Computed values

* O-vacancy defect in a-In-Ga-Zn-O of metal composition In:Ga:Zn = 2:1:1 (atomic), 171-atom sample no. 3: DD-PBE0 + transition-state theory with r²SCAN prefactors (remark: a learned potential made the glass; not checked against measurements) activation energy for defect diffusion (charge +2, 100–400 °C) 1.31 eV, log10 of the diffusion pre-exponential factor D0 in cm²/s, charge state +2, 100 to 400 °C -0.2
* non-crystalline In-Ga oxide of metal composition In:Ga = 3:1, O atom (bonded to 2 In and 1 Ga; 3.38 Å from the defect) at interstitial H (charge -1; as H on metal; nearest metals In at 1.8 Å, In at 2.0 Å, Ga at 2.8 Å, In at 3.0 Å and Ga at 3.1 Å): r2SCAN (remark: such values missed their lab check; a learned potential made the glass; usually not the lowest form at this charge) electric quadrupole coupling constant C_Q of the O-17 nucleus 3.94 MHz, ηQ 0.57
* V_O defect in the vicinity of the polar-face 4H-SiC/nitrided SiO2 interface, 5.4 Å into the amorphous SiO2 from interface 2, the C face, (000-1), of 4H-SiC against nitrided SiO2, at a site bonded to 2 Si: r2SCAN (remark: one site in one model; shallow levels aren't counted; a lower state of another sort isn't counted) stable charge state at the VBM of 4H-SiC 2 e, stable charge state for EF at the 4H-SiC conduction band minimum 0.00 e
* gaseous RhF(CO)2, name: dicarbonylfluororhodium: ωB97M-V without VV10//ωB97X-D3(BJ) permanent dipole moment (PDM) 3.01 D
* wurtzite GaN with 25% Sr and 25% Ge on the cation sublattice, stress-free, one quasi-random Ga24Sr12Ge12N48 cell, single domain: r2SCAN (remark: the same calculation in r2SCAN+rVV10 missed its lab check; the gap is narrow, which makes responses unsure) d33 piezoelectric coefficient 4.6 pm/V, d31 piezoelectric coefficient -1.7 pm/V, d15 piezoelectric coefficient -1.8 pm/V, effective thin-film piezoelectric constant d33,f, clamped in plane, along c 3.44 pm/V
* the second intermediate in the aqueous cleavage of the Si-Si bond of SiH2(OH)-SiF3 (a cluster model of silicon) by F⁻, 3 further explicit waters, etchant at 1 mol/L, associative path; at this point: with the bond broken and a new group on the center: B3LYP-D4/C-PCM interatomic distance r(Si-Si) for the bond to the departing group 4.467 Å, Si–F bond distance (new bond) 1.634 Å, ∠(new bond, bond to LG) 174 degrees
* MoP in P-6m2, No. 187, isolated 0.8 nm thick (0001) slab, 5 atomic layers, both faces P-terminated, 300 K, current along [11-20]: PBEsol on rescaled r²SCAN geometries (remark: not checked against measurements) ballistic conductance per width G/W at -0.2 eV relative to the Fermi level 11.1 G₀/nm, ballistic conductance per width G/W at -0.1 eV relative to the Fermi level 11.0 G₀/nm, ballistic conductance per width G/W at +0.1 eV relative to the Fermi level 5.67 G₀/nm, ballistic conductance per width G/W at +0.2 eV relative to the Fermi level 3.72 G₀/nm
* amorphous In-Ga oxide (In:Ga = 1:1), Ga atom (bonded to 6 O; 2.77 Å from the defect) at interstitial H (charge +1; as a hydroxyl; nearest metals Ga at 2.4 Å, In at 2.7 Å, Ga at 2.8 Å, In at 2.9 Å and In at 3.1 Å): LAK on r²SCAN geometries (remark: such values missed their lab check; a learned potential made the glass; includes a lasting rearrangement of the glass) C_Q(⁷¹Ga) -25.3 MHz
* gaseous Ir(Me-amd)2, name: bis(N,N'-dimethylacetamidinato)iridium: ωB97X-D3(BJ) Ir partial atomic charge (Hirshfeld) 0.11 e, Hirshfeld charge on each N,N'-dimethylacetamidinato ligand -0.06 e, Hirshfeld atomic spin population of iridium 0.81, Hirshfeld spin population on each N,N'-dimethylacetamidinato ligand 0.09
* am-Ga2O3, Ga atom (neighbours O at 1.82, 1.83 and 1.83 Å; nearest metal Ga at 2.61 Å; 4.83 Å from the defect) with the most spin in its sphere at an O vacancy holding one H (charge 0; as H on metal; the missing O was bonded to 3 Ga; nearest metals Ga at 1.7 Å, Ga at 1.8 Å, Ga at 2.4 Å, Ga at 3.0 Å and Ga at 3.2 Å): HSE06 on r²SCAN geometries (remark: not checked against measurements; a learned potential made the glass; this method's Ga and In couplings were 30 to 70% too small in two measured radicals; the isotropic part lacks core polarization; this form is never the stable one in HSE06) ⁶⁹Ga Fermi-contact hyperfine constant 1143 MHz, smallest-magnitude ⁶⁹Ga A-tensor principal value 1076 MHz, principal value of A(⁶⁹Ga) with the second-largest magnitude 1077 MHz, largest-magnitude ⁶⁹Ga A-tensor principal component 1276 MHz
* Cl-covered Si(001)-(2×1) whose reaction site has one Ge atom directly underneath, reaction SiCl2(g) + Cl* → SiCl3* (insertion in a surface bond) at a surface Si atom, 2.36 nm² cell: transition-state theory on ωB97M-V//r²SCAN+rVV10 with a CCSD(T) cluster correction (remark: not checked against measurements) log10 of the reaction rate per free site in s⁻¹ from the gas at 1 Torr and 400 °C -1.3, log10 of the reaction rate per free site in s⁻¹ from the gas at 1 Torr and 600 °C -0.7, log10 of the reaction rate per free site in s⁻¹ from the gas at 1 Torr and 800 °C -0.2, log10 of the reaction rate per free site in s⁻¹ from the gas at 1 Torr and 1000 °C 0.1, log10 k (s⁻¹) for barrier crossing from the adsorbed state, 400 °C 7.5, log10 k (s⁻¹) for barrier crossing from the adsorbed state, 600 °C 8.4
* HF2⁻ attack on a SiH(GeH3)(SiH3)-GeH3 cluster representing SiGe with Si–Ge bond rupture in aqueous medium, 3 further explicit waters, etchant at 1 mol/L, associative path: ωB97M-V/C-PCM//B3LYP-D4 (remark: this method missed its lab check; no saddle was found, so a constrained structure stands in for it) ΔG of TS2 vs. separated reactants (Si–Ge cleavage, 25 °C) 92.3 kJ/mol